Computed values

Formula  System  Theory  Remark  Result
bare monoclinic HfO2(-111)  reaction SiMe3Cl → SiMe3* + Cl* (dissociative adsorption), 1.31 nm² cell  ωB97M-V//r2SCAN+rVV10  not checked against measurements  binding energy before reaction (negative if bound) -0.91 eV; overall reaction energy, from the separated reactants to the product -2.37 eV
otherwise hydrogen-covered silicon (001)-(2×1) surface with SB steps in the rebonded configuration  reaction SiH2Cl2(g) → SiH2Cl* + Cl* (dissociative adsorption) at two neighbouring rebonded atoms at a step's foot (bare Ge and bare Ge), 4.73 nm² surface cell  HSE06-D3(BJ)//r2SCAN+rVV10  not checked against measurements  binding energy before reaction (negative if bound) -0.61 eV; overall reaction energy, from the separated reactants to the product -2.10 eV
silicon (100) surface in the 2×1 reconstruction with one chlorine atom at each end of every dimer  etch step (*O)(*Si)(*SiCl)SiCl + Cl2(g) → (*O)(*Si)SiCl2 + *SiCl2 (Cl2 breaking the Si-Si dimer bond; O inserted in one of its back bonds), 1.18 nm² surface cell  RPBE//r2SCAN+rVV10  not checked against measurements  binding energy of the reactant to the surface (negative if bound) 0.11 eV
α-cristobalite SiO2(101) with 4.9 single silanols per nm²  etch step (*O)2SiF2 + HCOOH(g) → (*O)SiF2(OCHO) + *OH (HCOOH breaking the Si-O back bond; once the site has reacted with 1 HF), 1.63 nm² cell  HSE06-D3(BJ)//r2SCAN+rVV10  not checked against measurements  binding energy of the reactant to the surface (negative if bound) -0.65 eV; energy of the product state with respect to the non-interacting reactants 0.13 eV; energy change on forming the product from the separated reactants at the most favourable site identified -0.04 eV